Calculated properties

compound	symmetry	system	functional	result
NaScP2S6	Fdd2	-	r²SCAN	B/G 1.84; longitudinal acoustic velocity 3.75 km/s; S-wave velocity V_S 2.10 km/s; average speed of sound 2.34 km/s; T_Debye 237 K; lower limit of lattice thermal conductivity 0.51 W m-1 K-1
InK2LiP2	Ibam	-	r²SCAN+rVV10	calculated energy gap 1.8 eV
CeSiTc	Pnma	-	r²SCAN	σ_abs/V for a small spherical nanoparticle in water at λ = 400–700 nm 12 μm²/μm³; σ_abs/V for a small spherical nanoparticle in water at λ = 700–1350 nm 3.4 μm²/μm³
Al3Cu2Sr4	C2/m	-	r²SCAN	real part of the dielectric function at 633 nm -7.4; imaginary part of the dielectric function at 633 nm 12
SbTaV2	Ama2	121Sb Mössbauer spectrum	r²SCAN	Sb Mössbauer isomer shift with respect to InSb 3.62 mm/s; quadrupolar coupling constant at the Sb nucleus -1.16 mm/s; EFG V_zz (Sb) 2.63 ×10²¹ V/m²; EFG asymmetry parameter η at the Sb site 0.30
Cs2PbTe4Zn2	C2/m	-	r²SCAN+rVV10	EFG V_zz (Zn) -3.10 ×10²¹ V/m²; EFG asymmetry parameter η at the Zn site 0.44; magnitude of the Zn quadrupole coupling constant 9.14 MHz; highest Zn NQR frequency 2.65 MHz
Br6Cs2LiSm	Fm-3m	-	r²SCAN+rVV10	formation energy -2.1 eV atom⁻¹
Chevrel-phase Mo6PuSe8	-	-	r²SCAN	average Bader volume of Pu 22.1 Å³; average Bader volume of Mo 14.2 Å³; average Bader volume of Se 25.6 Å³